Calculated properties

Compound & System & Method & Remark & ΔH(298 K) relative to separated reactants [kJ/mol] \\
\hline
the product complex of the gas-phase ligand exchange Ru(acac)2(CO)2 + AlCl3 → Ru(acac)Cl(CO)2 + Al(acac)Cl2 & singlet; acac: acetylacetonate & r²SCAN-D4//ωB97X-D3(BJ) & not checked against measurements & -182.4 \\
reactant complex of the gas-phase abstraction Ti(CH3)2Cp2 + H → Ti(CH2)(CH3)Cp2 + H2 & doublet & ωB97M-V//ωB97X-D3(BJ) & not checked against measurements & 0.5 \\